Calculated properties

We ran LAK on r2SCAN geometries on an O vacancy with one H 2.5 Å away (charge 0; as H on metal; the missing O was bonded to 1 Ga and 2 Zn; the metals nearest to the vacant site are Ga at 1.7 Å, Zn at 1.8 Å, Zn at 2.2 Å, Ga at 3.5 Å and Zn at 3.6 Å) in InGaZnO4 (amorphous, low density, 5.24 g/cm³) (remark: not checked against measurements; a learned potential made the glass; this form is never the stable one in HSE06) and found that its standard deviation of the full EPR spectrum due to In, Ga and H hyperfine splittings is 41.3 mT, its overall ESR hyperfine broadening from In, Ga and H nuclei (standard deviation σ, single dominant nucleus excluded) is 5.7 mT and its spin delocalization (participation ratio, fraction of the ~170-atom cell) is 0.047.

When an O vacancy (charge +1; the missing O was bonded to 3 Ga; nearest metals Ga at 1.8 Å, Ga at 1.9 Å, Ga at 2.2 Å, Zn at 2.8 Å and Ga at 3.5 Å) in amorphous In-Ga-Zn oxide (In:Ga:Zn = 1:2:1) is calculated with HSE06 on r2SCAN geometries (remark: not checked against measurements; a learned potential made the glass; this form is never the stable one in HSE06), the standard deviation of the full EPR spectrum due to In, Ga and H hyperfine splittings is 106.8 mT, the overall ESR hyperfine broadening from In, Ga and H nuclei (standard deviation σ, single dominant nucleus excluded) is 9.2 mT and the spin delocalization (participation ratio, fraction of the ~170-atom cell) is 0.028.

When an O vacancy (charge +1; the missing O was bonded to 1 In and 2 Ga; nearest metals Ga at 2.0 Å, In at 2.0 Å, Ga at 2.5 Å, Ga at 3.0 Å and Ga at 3.4 Å) in amorphous ternary oxide containing indium and gallium in a mole ratio of 1 to 2 is calculated with HSE06 on r2SCAN geometries (remark: not checked against measurements; a learned potential made the glass; this form is never the stable one in HSE06), the standard deviation of the full EPR spectrum due to In, Ga and H hyperfine splittings is 363.4 mT, the overall ESR hyperfine broadening from In, Ga and H nuclei (standard deviation σ, single dominant nucleus excluded) is 18.8 mT and the spin delocalization (participation ratio, fraction of the ~180-atom cell) is 0.033.